DFT results

Compound; System; Theory; Remark; Initial-state O 1s binding-energy shift (relative to its element's mean in the defect-free film) [eV]; Initial-state O 1s binding-energy shift (relative to the same atom without the defect) [eV]
low-density a-InGaZnO₄ (ρ = 5.53 g/cm³); "O atom (bonded to 2 In and 2 Zn; 3.22 Å from the defect) at interstitial H (charge +1; as a hydroxyl; nearest metals Ga at 2.4 Å, In at 2.7 Å, Ga at 2.8 Å, Zn at 2.9 Å and In at 3.5 Å)"; r²SCAN; "not checked against measurements; a learned potential made the glass; without the cell's charged background, about 0.2 eV higher per unit of positive charge; with the core hole its sign may differ"; 0.12; -0.02